{"formula": "Au3Sn", "sg": "No. 187", "case": "under 2.5 GPa pressure", "xc": "LAK", "N(E) within ~0.2 eV of EF [states/eV per atom]": 0.293, "⟨vF⟩ [10⁵ m/s]": 12.19}
{"formula": "Mn6RuPtC2", "sg": "No. 123", "xc": "revTPSS", "remark": "doubtful", "N(E) within ~0.2 eV of EF [states/eV per atom]": 0.625, "spin polarization near EF [%]": 23.65, "maximum local spin moment [Bohr magnetons]": 3.172}